Computed values

compound	theory	remark	result
amorphous Al0.46Ti0.28Hf0.26O1.77	DFT-r2SCAN	a learned potential made the glass	DC dielectric constant 15.3
amorphous Ta0.78Si0.22O2.39	r²SCAN with HSE06's shift	a learned potential made the glass	calculated optical band gap (Tauc) 4.82 eV; RI at 633 nm 1.974
amorphous Si67Mg33 oxide	DFT-r2SCAN	a learned potential made the glass	formation energy -2.91 eV atom⁻¹
amorphous Si0.53Ca0.27Ti0.2O1.73	DFT-r2SCAN	a learned potential made the glass	DC dielectric constant 9.17
amorphous aluminum silicon lanthanum oxynitride (Si/(Al+Si+La) = 0.38, La/(Al+Si+La) = 0.12, N/(N+O) = 0.35)	a learned potential	-	ρ 3.461 g/cm^3; number of atoms per unit volume 80.89 atoms/nm³; mean cation coordination number 4.524
amorphous silicon zirconium oxynitride (Zr/(Si+Zr) = 0.25, N/(N+O) = 0.62)	DFT-r2SCAN	a learned potential made the glass	DC dielectric constant 10.8
amorphous Si29Ge23S24Se24	r²SCAN with HSE06's shift	a learned potential made the glass	RI at 1550 nm 2.741
amorphous Hf62Si19Sc13Al6 oxide	r²SCAN with HSE06's shift	a learned potential made the glass	calculated optical band gap (Tauc) 5.66 eV; RI at 633 nm 1.946
amorphous Zn0.55Ga0.26Sn0.19O1.32	DFT-r2SCAN	a learned potential made the glass	DC dielectric constant 13.2
amorphous Si95Al5 oxynitride with 65% N	DFT-r2SCAN	a learned potential made the glass	DC dielectric constant 7.07
amorphous hafnium strontium oxynitride (Sr/(Hf+Sr) = 0.38, N/(N+O) = 0.2)	r²SCAN with HSE06's shift	a learned potential made the glass	calculated optical band gap (Tauc) 3.97 eV; RI at 633 nm 2.070
amorphous hafnium aluminum zirconium yttrium oxynitride (Al/(Hf+Al+Zr+Y) = 0.26, Zr/(Hf+Al+Zr+Y) = 0.26, Y/(Hf+Al+Zr+Y) = 0.05, N/(N+O) = 0.46)	r²SCAN+rVV10	a learned potential made the glass	ρ 7.187 g/cm^3; E 160 GPa; mean cation coordination number 5.58; average bond distance 2.101 Å; formation energy -2.62 eV atom⁻¹
amorphous Te0.73In0.14S0.08Sb0.05	r²SCAN+rVV10	a learned potential made the glass	ρ 5.677 g/cm^3; E 22.0 GPa; average number of nearest neighbors per atom 2.78; average bond distance 2.820 Å; formation energy -0.0850 eV atom⁻¹
amorphous Nb0.44Ge0.39Ti0.17O2.22	r²SCAN+rVV10	a learned potential made the glass	ρ 3.964 g/cm^3; E 65.4 GPa; mean cation coordination number 5.01; average bond distance 1.879 Å; formation energy -2.48 eV atom⁻¹
amorphous Si59N36B5 at 2.596 g/cm³	r²SCAN+rVV10	a learned potential made the glass	E 166 GPa; average number of nearest neighbors per atom 3.60; average bond distance 1.970 Å; formation energy -0.513 eV atom⁻¹; pressure (−Tr(σ)/3) -0.76 GPa
amorphous silicon calcium aluminum oxynitride (Ca/(Si+Ca+Al) = 0.36, Al/(Si+Ca+Al) = 0.11, N/(N+O) = 0.48)	r²SCAN+rVV10	a learned potential made the glass	ρ 2.952 g/cm^3; E 120 GPa; mean cation coordination number 4.76; average bond distance 2.055 Å; formation energy -2.25 eV atom⁻¹